{"formula": "InGaSSe", "sg": "P3m1, #156", "xc": "PBE+D3(BJ)", "ΔH_f [eV atom⁻¹]": -0.6}
{"formula": "AsSb₃STe₅", "sg": "R3m, #160", "xc": "PBE+D3(BJ)", "ΔH_f [eV atom⁻¹]": -0.1}
{"formula": "lutetium gallium aluminum oxide (LuGa₂AlO₆)", "sg": "R3, #146", "xc": "r²SCAN", "ΔH_f [eV atom⁻¹]": -2.8}
{"formula": "tantalum oxide (Ta₂O₅)", "sg": "I4/mmm, #139", "xc": "optB88-vdW", "ΔH_f [eV atom⁻¹]": -3.0, "experimental value": "Ta2O5 (phase not stated): formation enthalpy -488.8 kcal/mol, or -3.028 eV/atom (298 K, combustion calorimetry)"}
{"formula": "Ga₆Al₂TeSe₇", "sg": "P3m1, #156", "xc": "PBE+D3(BJ)", "ΔH_f [eV atom⁻¹]": -0.5}
{"formula": "KLaHfBiO₆", "sg": "F4̄3m, #216", "xc": "vdW-DF-C09", "remark": "doubtful: it includes the strain energy of another functional's geometry", "ΔH_f [eV atom⁻¹]": -2.5}
{"formula": "tantalum hafnium carbide (TaHfC₂)", "sg": "P3̄m1, #164", "xc": "PET-OMAD-S (machine-learned potential)", "ΔH_f [eV atom⁻¹]": -0.4}
{"formula": "SnHfSiO₆", "sg": "P2, #3", "xc": "MACE-MPA-0 (machine-learned potential)", "ΔH_f [eV atom⁻¹]": -2.6}